At the RPBE ΔSCF on r2SCAN+rVV10 geometries level, a surface Mo atom (bonded to H and 10 Mo; level with the adsorbate-free surface's top heavy atom; one of 6 alike) beside reacted PH3 (split into P (on Mo) and 3 × H (on Mo)) on bare Mo(110) (coverage 0.89 per nm²) (remark: its lab check passed, but had no case like this; other products may be lower) shows a Mo 3d5/2 BE (vs. EF, one-point calibration to experiment) of 227.72 eV and a Mo 3d5/2 core-level shift with respect to the substrate line of -0.18 eV.